First-principles data

Within AM05, Li$_{2}$SOH$_{2}$ in Pm, #6 (remark: doubtful: it includes the strain energy of another functional's geometry) is found to have an energy per atom referenced to the Pmn21 atomic arrangement of 24.30 meV atom⁻¹.

Within RPA@r2SCAN, Mg2TiSiN4 in Pm is found to have an energy per atom referenced to the Pmn21 atomic arrangement of 24.57 meV atom⁻¹.

Zn$_{4}$SSe$_{3}$ in Pm, #6 was studied in CAM-B3LYP (remark: doubtful: it includes the strain energy of another functional's geometry), where its energy per atom referenced to the Pmn21 atomic arrangement equals 3.180 meV atom⁻¹.

MgHF in I4$_{1}$md, #109 was studied in HSE06, where its energy per atom referenced to the Pmn21 atomic arrangement equals -2.580 meV atom⁻¹.